Crystal; Space group; Case; Theory; Remark; Result
ferroelectric lithium metaniobate; R3c; substitutional Ca impurity at the Nb site (Ca_Nb), in the growth that favours it most, with chemical potentials relative to the elements of -6.09 eV for Ca and -7.72 eV for Nb; r2SCAN with HSE06 band edges; not checked against measurements; "ΔE_f(q = +1) with the Fermi energy at the VBM 3.94 eV; ΔE_f(q = 0) with the Fermi energy at the VBM 5.88 eV; ΔE_f(q = -1) with the Fermi energy at the VBM 7.45 eV; ΔE_f(q = -3) with the Fermi energy at the VBM 10.27 eV; defect formation enthalpy with the Fermi energy at midgap 2.72 eV"
InGaZnO4 in the amorphous phase; -; "In atom (bonded to 5 O; 3.54 Å from the defect) at an O vacancy with one H 4.0 Å away (charge -1; as H on metal; the missing O was bonded to 1 In, 1 Ga and 1 Zn; the metals nearest to the vacant site are Ga at 1.4 Å, In at 1.7 Å, Zn at 2.2 Å, Zn at 3.3 Å and In at 3.5 Å)"; HSE06 on r2SCAN geometries; "such values missed their lab check, which had only other elements; a learned potential made the glass; metals trap two of the electrons, and in HSE06 such forms are almost never as stable as charge +1"; ¹¹⁵In nuclear quadrupole coupling constant (C_Q) -198 MHz
diamond(100)-(2×1), with one H on each dimer atom; -; etch step (*C)2(*CH)CH + HF(g) → (*C)(*CH)CHF + *CH (HF breaking the C-C back bond), 1.01 nm² cell; RPBE//r2SCAN+rVV10; not checked against measurements; "E_ads = E(surface + reactant) − E(surface) − E(reactant) 0.06 eV; relative energy of the product (separated reactants = 0) 3.86 eV"
Si-N bond breaking by H2O at the Si(NH2)2-NH site of the silicon nitride ring model Si(NH2)2NH(SiH2NH)3 in water; -; 3 further explicit waters, in pure water, associative path; PBE0-D3(BJ)/SMD//B3LYP-D4; "this method missed its lab check; the change with temperature is unreliable; ωB97M-V's Si-N barriers are far below those from measured etch rates"; "log10 of the Eyring rate constant per bond (s⁻¹) in pure water at 80 °C 0.0; log10 of the Eyring rate constant per bond (s⁻¹) in pure water at 160 °C 0.7"
substrate-free Hf0.5Zr0.5O2 film with a thickness of 5 cation layers, cut parallel to the (111) plane of the polar Pca21 crystal; -; polar axis c, Hf and Zr in alternate planes, at -1.5% biaxial strain, with 1 × (OH⁻ added on the positive face and H⁺ added on the negative face) per 44 Å² cell; one-shot HSE06 on r2SCAN+rVV10 orbitals and geometries; "not checked against measurements; the bare film is only metastable"; H2O uptake energy of the bare film, normalised to the number of charge pairs placed on its faces (negative if favourable) -2.110 eV
Mg_i in amorphous Ga2O3; -; Fermi level at mid-gap; HSE06 on r2SCAN geometries; "not checked against measurements; a learned potential made the glass"; thermodynamically stable charge state 2 e
amorphous In-Ga-Zn-O (In:Ga:Zn = 1:1:4); -; "Ga atom (bonded to 4 O; 3.07 Å from the defect) at an O vacancy holding two H (charge +2; as one H on metal and a hydroxyl; the missing O was bonded to 2 In and 2 Zn; nearest metals In at 1.9 Å, Zn at 2.1 Å, Zn at 2.2 Å, Ga at 3.1 Å and In at 3.2 Å)"; HSE06 on r2SCAN geometries; "such values missed their lab check; a learned potential made the glass"; ⁷¹Ga NMR quadrupolar coupling parameter C_Q 14.4 MHz
reaction AlCl3* → AlCl2* + Cl* on Al-terminated θ-CuAl2(001) precovered with 3.8 (Cp) per nm²; -; 1.83 nm² cell; harmonic transition-state theory on RPBE//rev-vdW-DF2; "the surface itself rearranges; the layer rearranges into a higher form than its reference, and a lower one may exist; the search may have missed a lower arrangement of the layer; any barrier to entering the layer is left out; only an estimate, as no saddle converged; may be too fast, as any rise to the separated fragments isn't counted"; log10 of the reactive sticking probability at 300 °C, assuming no blocking by the layer -20.2
RuSi; Pm-3m; Sb on Ru's site; RPBE on r2SCAN geometries; "not checked against measurements; may not be converged with the cell's size"; heat of solution of antimony (references: bulk Sb and bulk Ru) 6.35 eV
the gas-phase ligand exchange Ni(CH2CHCH2)2 + SiH3N(CH3)2 → Ni(CH2CHCH2)(N(CH3)2) + SiH3CH2CHCH2; -; -; transition-state theory with Eckart tunneling on ωB97M-V//ωB97X-D3(BJ) (ωB97X-V for some structures); "not checked against measurements; another path may be far faster"; "log10 of the per-collision reaction probability at 100 °C in the high-pressure limit -24.2; log10 of the per-collision reaction probability at 200 °C in the high-pressure limit -20.6; log10 of the per-collision reaction probability at 300 °C in the high-pressure limit -18.2; log10 of the per-collision reaction probability at 400 °C in the high-pressure limit -16.5"
bond scission RhCl(CO)* → RhCl* + CO* on Si-terminated MnP-structure RhSi(011) (b < a < c) bearing 15.2 Si per nm²; -; 1.58 nm² cell; rev-vdW-DF2; "this method puts whole depositions too far uphill; an adsorbed state may be short-lived; the surface itself rearranges"; reaction energy with each species adsorbed separately 0.34 eV
amorphous In-Ga-Zn oxide (In:Ga:Zn = 2:1:2); -; O atom (bonded to 1 In and 3 Zn at 1.94 to 2.14 Å), defect-free, quenched sample 7; r²SCAN; "such values missed their lab check; a learned potential made the glass"; "¹⁷O quadrupolar coupling constant C_Q -3.21 MHz; EFG tensor asymmetry 0.39"
Ga vacancy near the interface of SiO2 on the polar faces of GaN; -; 0.6 Å into the GaN from interface 1, the Ga face, (0001), of GaN against SiO2, at a site bonded to 3 N + 1 O; HSE06; one site in one model; "net spin moment, q = +4 1 μB; smallest N-N interatomic distance across the vacant site (charge state +4) 1.09 angstrom; Hirshfeld spin moment of the N atom carrying the most spin, charge state +4 0.78 μB"
p(2×2) asymmetric-dimer reconstruction of clean Si(100); -; "C atom (bonded to 2 H, N and C; one of 4 alike) of intact adsorbed SiH2(NEt2)2, coverage 0.42 per nm²"; r2SCAN ΔSCF on r2SCAN+rVV10 geometries; "not checked against measurements; partly dissociated, with a bond stretched by over 18%; at best metastable, as a reacted form is lower"; "C 1s BE shift vs. the C bonded to C, N and 2 H in bis(diethylamino)silane vapour -0.57 eV; initial-state part of the C 1s shift (relative to C bonded to 2 H, N and C in gaseous SiH2(NEt2)2) 1.32 eV; final-state (screening) part of the C 1s shift (relative to C bonded to 2 H, N and C in gaseous SiH2(NEt2)2) -1.89 eV"
first transition state in the aqueous cleavage of the Si-H bond of Si-H on the dimer of a nine-atom cage cut from Si(100) and capped with H (a cluster model of silicon) by NH2O⁻; -; "3 further explicit waters, etchant at 1 mol/L, associative path; at this point: Si-O forms"; B3LYP-D4/C-PCM; -; "internuclear distance of the scissile Si–H bond to the leaving group 1.487 angstrom; magnitude of the imaginary frequency ν‡ 60 cm⁻¹; r(Si–O, forming) 2.483 angstrom; ∠(forming bond, bond to LG) 78 degrees"
boron nitride (BN); F-43m; Si–vacancy defect pair (Si_B–Va_B), charge +1, spin 3/2, about Cs symmetry, nucleus: N with 3 B at 1.53 Å, with the most spin; HSE06; -; "principal component of A(¹⁴N) with the smallest absolute value 4.09 MHz; principal component of A(¹⁴N) with the second-largest magnitude 4.19 MHz; largest-magnitude principal value of the ¹⁴N hyperfine tensor 41.0 MHz; core contribution to A_iso(¹⁴N) -12.4 MHz"